Simulation summary

1. trigonal AuCuSn$_{2}$ (P312): r2SCAN ΔE$_{f}$ -0.05 eV/atom
2. HfTiC (R3m): LDA (remark: doubtful: it includes the strain energy of another functional's geometry) ΔE$_{f}$ -0.68 eV/atom
3. rhombohedral Zn$_{5}$SSe$_{2}$Te$_{2}$ (R3m): SevenNet-0+D3(BJ) (machine-learned potential) ΔE$_{f}$ -0.57 eV/atom
4. TiTaNbC3 (Imm2): PBE (remark: doubtful: it includes the strain energy of another functional's geometry) ΔE$_{f}$ -0.72 eV/atom